Simulation summary

Formula & Space group & System & Theory & Remark & Result \\
\hline
gas-phase dissociative electron attachment e⁻ + AlBr3(py) → AlBr2(py)⁻ (as loosely held pieces) + Br & - & py: pyridine & CCSD(T)//ωB97X-D3(BJ) & not checked against measurements; a ground state's spin is unsure & thermodynamic threshold energy at 0 K 3.03 eV \\
freestanding (111)-oriented nonpolar Pbcn HfO$_{2}$ thin film with a thickness of 5 cation layers & - & indexed on a 4.9 × 5.7 × 5.2 Å cell, at -1.5% biaxial strain, bare & r²SCAN on r²SCAN+rVV10 geometries & not checked against measurements; it may have no barrier to the lower form; only metastable & surface energy σ (mean of both faces, relative to the equally strained crystal) 1.6 J m-2; energy relative to the unstrained bulk monoclinic (P21/c) phase 584.5 meV per cation; absolute vacuum-level difference between the two surfaces 0.15 eV \\
tetragonal P4mm PbZr$_{0.5}$Ti$_{0.5}$O$_{3}$(001) ferroelectric capacitor with Rh(001) electrodes under short-circuit boundary conditions & - & 17 cation planes thick, ending in PbO, ordered alloy, fcc Rh strained to fit the film, single domain, planes counted from the interface that the polarization points away from & r²SCAN+rVV10 & not checked against measurements; the electrode is strained by up to 6.0%; an interface reacted & electronic density of states D(E$_{F}$) in cation layer 7 7e-06 per eV per cation; electronic density of states D(E$_{F}$) in cation layer 8 8.1e-07 per eV per cation; electronic density of states D(E$_{F}$) in cation layer 9 6.5e-07 per eV per cation; electronic density of states D(E$_{F}$) in cation layer 10 1.2e-06 per eV per cation; electronic density of states D(E$_{F}$) in cation layer 11 1.9e-06 per eV per cation; electronic density of states D(E$_{F}$) in cation layer 12 2.2e-05 per eV per cation \\
β-Ga2O3 & C2/m & Ca on Ga's site next to Li on Ga's site, charge -2, spin 1/2, on the Ga site with 4 O at a mean 1.84 Å and the Ga site with 6 O at a mean 2.00 Å, about C1 symmetry, nucleus: O with 2 Ga at 1.78 to 1.84 Å and 1 Li at 1.84 Å, 2.66 Å from the atom with the most spin & hybrid DFT (HSE06) & - & p contribution to the site's PAW-sphere spin magnetisation 0.044 electrons \\
Ru$_{35}$Ta$_{65}$ (amorphous) & - & melt-quenched & DFT (PBEsol) & a learned potential made the glass & N(E$_{F}$) 0.84 states/(eV atom) \\
CO adsorbed on Ru(0001) already carrying 11.8 F adatoms per square nanometre & - & 1.02 nm² cell & rev-vdW-DF2 & - & net atoms-in-molecules (AIM) charge of the adsorbate 0.05 e; adsorbate-induced work function change 0.12 eV; highest harmonic vibrational frequency of the adsorbate 2090 cm^-1 \\
β-silicon nitride & - & vacancy–Ti defect pair (V$_{N}$–Ti$_{Si}$), on the N site with 3 Si neighbours at a mean 1.73 Å, net spin 0 μB at charge -1 and 1 μB at charge -2, in a metastable form at charge -2 & HISS & such values missed their lab check & vertical optical emission energy, conduction band to defect, charge -1 before capture 1.43 eV; vertical photoionization energy for electron emission from charge state -2 2.77 eV; vertical PL energy, valence band hole captured by the defect at q = -2 3.85 eV; E$_{opt}$ (vertical), hole photoionization to the valence band from charge -1 5.20 eV \\
HF-covered Ge(111):H (one H atop each top-layer Ge atom, 0.8 adsorbed HF per nm²) & - & 1.25 nm² cell & r²SCAN+rVV10 & a rebuilt layer, which a real surface needn't reach; this method missed its lab check on level shifts & change in vacuum level on surface modification, aligned to the potential in the slab interior 0.49 eV \\
gas-phase dissociation LaH(NMe2)2⁻ → LaH(NMe2) + NMe2⁻ & - & - & ωB97M-V//ωB97X-D3(BJ) & not checked against measurements & E$_{diss}$ at 0 K 3.45 eV \\
substrate-free ZrO$_{2}$ film with a thickness of 12 cation layers, cut parallel to the (011) plane of the polar Pca21 crystal & - & polar axis c, with 3 H2O taken up on each face and 1 × (H⁺ taken off on the positive face and H⁺ added on the negative face) per 38 Å² cell & one-shot HSE06 on r²SCAN+rVV10 orbitals and geometries & not checked against measurements; the bare film is only metastable; some molecules are loosely bound and turn easily; sensitive to the arrangement of H & Δ(E$_{vac}$ − E$_{VBM}$) relative to the bare film (bulk VBM, mean of the two faces) -0.13 eV \\
a-In–Ga–Zn–O with cation ratio In:Ga:Zn = 1:3:2 & - & Zn atom (bonded to 4 O; 3.79 Å from the defect) at an O vacancy (charge 0; the missing O was bonded to 2 Ga and 1 Zn; nearest metals Ga at 1.7 Å, Ga at 1.7 Å, Zn at 2.8 Å, Ga at 3.2 Å and Ga at 3.3 Å) & DFT (r2SCAN) & such values missed their lab check; a learned potential made the glass & ⁶⁷Zn quadrupole coupling C_Q (eQV_zz/h) -35.7 MHz; asymmetry parameter of the nuclear quadrupole interaction 0.09 \\
V$_{2}$AlC (vanadium aluminum carbide) & P6$_{3}$/mmc & Rh diffusion via vacancies, on Al's site, paired with a vacancy of Al & RPBE on r²SCAN geometries & the same calculation in r2SCAN missed its lab check & Q at fixed vacancy concentration 0.99 eV \\
amorphous Ga-Zn oxide (Ga:Zn = 1:1) & - & Zn atom (bonded to 4 O; 2.33 Å from the defect) at interstitial H (charge +1; as a hydroxyl; nearest metals Zn at 2.3 Å, Zn at 2.4 Å, Zn at 2.4 Å, Zn at 2.6 Å and Ga at 3.6 Å) & HSE06 on r²SCAN geometries & such values missed their lab check; a learned potential made the glass & ⁶⁷Zn quadrupole coupling C_Q (eQV_zz/h) 26.9 MHz \\
protonolysis reaction Mo(CH$_{2}$CHCH$_{2}$)$_{4}$(g) + CH$_{3}$OH(g) → Mo(CH$_{2}$CHCH$_{2}$)$_{3}$(CH$_{3}$O)(g) + CH$_{3}$CHCH$_{2}$(g) & - & - & ωB97M-V//ωB97X-D3(BJ) & this method missed its lab check on transition metals' reaction enthalpies & H(products) − H(reactants) at 298 K -15.8 kJ mol⁻¹; ΔG of reaction at 100 °C and 1 bar -35.2 kJ mol⁻¹; ΔG of reaction at 200 °C and 1 bar -39.9 kJ mol⁻¹; ΔG of reaction at 300 °C and 1 bar -44.5 kJ mol⁻¹; ΔG of reaction at 400 °C and 1 bar -49.0 kJ mol⁻¹ \\
graphite(0001) surface & - & one impact of a neutral 80 eV Ar atom, incident along the normal, aimed at a point 0.1 Å from the middle of the widest gap between the top atoms, on a line that passes 1.32 Å from C at the top and 1.36 Å from C at the top, slab at 0 K, depths below the host's highest atom, negative above it & r²SCAN molecular dynamics & one trajectory, not a mean & slab kinetic energy at 20.2 fs 17.52 eV; slab kinetic energy at 26.8 fs 22.65 eV; slab kinetic energy at 149 fs 22.78 eV; slab kinetic energy at 324 fs 26.17 eV; slab kinetic energy at 506.3 fs 34.03 eV; slab kinetic energy at 699.1 fs 32.53 eV \\
amorphous indium-gallium oxide (1:2 In:Ga) & - & Ga atom (bonded to 5 O at 1.86 to 2.10 Å), defect-free, quenched sample 8 & r²SCAN with semicore states & such values missed their lab check; a learned potential made the glass & ⁷¹Ga C_Q 25.8 MHz \\
bare Si(100), with buckled dimers (p(2×2)) & - & one impact of a neutral 50 eV Ar atom, incident at 30° from the normal, on a line that passes 0.69 Å from Si at the top and 1.27 Å from Si 1.4 Å below the top, slab at 0 K, depths below the host's highest atom, negative above it & r²SCAN molecular dynamics & one trajectory, not a mean & net potential-energy increase ΔE$_{p}$ after 24.8 fs 10.51 eV; net potential-energy increase ΔE$_{p}$ after 32.3 fs 8.60 eV; net potential-energy increase ΔE$_{p}$ after 94.3 fs 29.03 eV; net potential-energy increase ΔE$_{p}$ after 229.3 fs 29.66 eV; net potential-energy increase ΔE$_{p}$ after 376.3 fs 26.07 eV; net potential-energy increase ΔE$_{p}$ after 520.3 fs 23.43 eV \\
O$_{3}$ adsorbed on α-cristobalite SiO$_{2}$(101) with 4.9 Cl per nm² & - & coverage 0.61 per nm², intact & r²SCAN+rVV10 & at best metastable, as a reacted form is lower in r2SCAN+rVV10 & min. nonbonded d(O···Cl), O in adsorbate, Cl in surface 3.14 angstrom; largest change in O-O bond length on adsorption 0.006 angstrom \\
the reactant complex of the gas-phase abstraction Nb(N(CH3)2)5 + CH3 → Nb(CH3NCH2)(N(CH3)2)4 + CH4 & - & doublet & ωB97X-D3(BJ) & - & S − S(separated reactants) at 298 K and 1 bar -113.5 J/(mol K); overall charge on the first reactant's atoms by Hirshfeld (stockholder) partitioning -0.03 e; α minus β electron population on the first reactant's atoms 0.04 \\
amorphous In-Ga oxide (In:Ga = 1:5) & - & Ga atom (neighbours O at 1.83, 1.85 and 1.87 Å; H at 1.52 Å; nearest metal Ga at 2.83 Å; 1.52 Å from the defect) at an O vacancy holding two H (charge 0; as two H on metals; the missing O was bonded to 3 Ga; nearest metals Ga at 1.9 Å, Ga at 1.9 Å, Ga at 2.1 Å, Ga at 3.1 Å and Ga at 3.6 Å) & DFT (r2SCAN) & such values missed their lab check; a learned potential made the glass & ⁷¹Ga C_Q -30.7 MHz; asymmetry parameter of the nuclear quadrupole interaction 0.67 \\
amorphous indium-zinc oxide (5:1 In:Zn) & - & O atom (bonded to 3 In and 1 Zn; 2.79 Å from the defect) at interstitial H (charge +1; as a hydroxyl; nearest metals In at 2.6 Å, In at 2.7 Å, In at 2.8 Å, In at 2.9 Å and In at 3.1 Å) & DFT (r2SCAN) & such values missed their lab check; a learned potential made the glass & C_Q(¹⁷O) -2.13 MHz; asymmetry parameter of the nuclear quadrupole interaction 0.72 \\
reactant complex (RC) for the ligand-exchange reaction SiF$_{3}$CH$_{3}$ + Al(CH$_{3}$)$_{3}$ → SiF$_{2}$(CH$_{3}$)$_{2}$ + Al(CH$_{3}$)$_{2}$F in the gas phase & - & singlet & PBE0-D3(BJ)//ωB97X-D3(BJ) & not checked against measurements & enthalpy minus the summed enthalpies of the isolated reactants, all at 298 K -25.7 kJ mol⁻¹ \\
4H-silicon carbide & - & C–Mg defect pair (C$_{i}$–Mg$_{Si}$), 4H polytype, charge +1, Cs symmetry, local vibrational mode: the 4th highest of 8, in a phonon gap & DFT (r2SCAN) & - & mode KE fraction on one C (1.89 Å from defect Mg) 0.46; mode KE fraction on one Si (2.32 Å from defect Mg) 0.09; mode kinetic energy fraction on the defect Mg 0.09; mode kinetic energy fraction on the defect C 0.05 \\
CHOH adsorbed on Rh(111) precovered with 1.9 (Cp) per nm² & - & 1.57 nm² cell & rev-vdW-DF2 & this method missed its lab check on clean surfaces; the clean surface's cell may differ in width & ΔE$_{ads}$ relative to the clean surface (positive = weaker adsorption) 0.03 eV \\
a-In–Ga–Zn–O with cation ratio In:Ga:Zn = 3:1:1 & - & O atom (bonded to 1 In, 2 Ga and 1 Zn; to 1 In, 1 Ga and 1 Zn without the defect; 3.71 Å from the defect) at interstitial H (charge -1; as a hydroxyl; nearest metals Ga at 2.4 Å, In at 2.5 Å, In at 2.6 Å, Ga at 2.9 Å and In at 3.1 Å) & DFT (r2SCAN) & not checked against measurements; a learned potential made the glass; it may ionize in a larger cell; metals trap two of the electrons, and in HSE06 such forms are almost never as stable as charge +1; includes a lasting rearrangement of the glass; without the cell's charged background, about 0.2 eV higher per unit of positive charge; with the core hole its sign may differ & initial-state O 1s binding energy relative to the average for oxygen in the defect-free film 0.63 eV; change in the atom's initial-state O 1s binding energy on introducing the defect 0.80 eV \\
zinc-blende ZnSe & - & Se on the Zn site (Se$_{Zn}$), net spin 0 μB at charge 0 and 1 μB at charge -1 & DFT (r2SCAN) & a lower electronic state was found; one vibration describes it poorly; such barriers missed their lab check, and real ones can be far lower & classical electron-capture energy barrier from the crossing of the configuration-coordinate curves, initial charge 0 0.10 eV \\
a-In–Ga–Zn–O with cation ratio In:Ga:Zn = 2:1:2 & - & In atom (bonded to 6 O; 3.89 Å from the defect) at an O vacancy (charge 0; the missing O was bonded to 1 In and 3 Zn; nearest metals Zn at 1.5 Å, In at 1.9 Å, Zn at 2.3 Å, Zn at 2.5 Å and Zn at 3.7 Å) & LAK on r²SCAN geometries & such values missed their lab check, which had only other elements; a learned potential made the glass; the sign means little, as η is near 1 & quadrupole coupling constant C_Q of ¹¹⁵In 129 MHz \\
HCl* decomposition into Cl* + H* on aluminum/cobalt-terminated CoAl(110) with 7.7 Cl per nm² already adsorbed & - & 0.91 nm² cell & optB88-vdW//rev-vdW-DF2 & the same calculation in rev-vdW-DF2 missed its lab check on clean surfaces' barriers; any barrier to entering the layer is left out; the saddle is mainly another motion than the bond's breaking & transition-state energy relative to the gas-phase reactant 0.04 eV \\
bixbyite indium oxide & Ia$\bar{3}$ & In-site Pb (Pb$_{In}$), C2-symmetric In site, charge +1, no free-carrier scattering, 1e20 defects/cm³ & PBEsol (partly with r²SCAN force constants) + T-matrix and Boltzmann transport & the same calculation in r2SCAN missed its lab check on dopants that give free carriers; the defect's scattering is probably a little low & lattice thermal conductivity suppression (1 − κ$_{L}$/κ$_{L}$,0) at room temperature 8.0 %; defect contribution to the thermal resistivity at room temperature 6.8 m K/kW \\
a Ga dangling bond (backed by three As) near the interface of Al2O3 on In0.5Ga0.5As(110) & - & 1.2 Å into the In0.5Ga0.5As from interface 1, the upper (110) face of In0.5Ga0.5As against Al2O3, total charge 0, reaction: Ga• + H2O → Ga-OH + H & HISS & one path at one site in one model; the released atom ends up bonded, not free; a carrier stays in the bands, so the reacting atoms have another charge; not checked against measurements & E$_{a}$,fwd 0.34 eV; E$_{a}$,rev 1.27 eV; reaction energy -0.93 eV \\
Si-Si bond oxidation in an aqueous medium with HO$_{2}$⁻ as the oxidant (silicon represented by a SiH(SiH$_{3}$)F-SiH$_{3}$ cluster) & - & 3 further explicit waters, etchant at 1 mol/L, multistep oxidation & PBE0-D3(BJ)/SMD//B3LYP-D4 & this method missed its lab check; another of the molecules may react from a side branch more easily & Gibbs free energy barrier at 25 °C (largest rise from the reactants or any preceding minimum) 25.1 kJ mol⁻¹; log10(k$_{Eyring}$/s⁻¹) per bond at 25 °C with 1 mol/L etchant 8.4 \\
tetragonal rutile tin dioxide & - & Sn-site Cd (Cd$_{Sn}$), charge 0, spin 1, about D2h symmetry, nucleus: Sn with 6 O at 2.06 Å, 7.07 Å from the atom with the most spin, mean of 2 alike & PBEsol on HSE06 geometries & - & net unpaired spin inside the atomic Voronoi polyhedron 0.002 electrons \\